Q: What does HLE16 give for α-AgAlO₂ (ε_[112̄0] = +0.75%, uniaxial) (remark: doubtful)?
A: The orientationally averaged effective hole mass (harmonic average) is 1.863 m₀.

Q: What does r2SCAN give for rhombohedral Ga1 In4 P1 Sb4 (R3m, rhombohedral)?
A: The E_f is -0.2 eV per atom.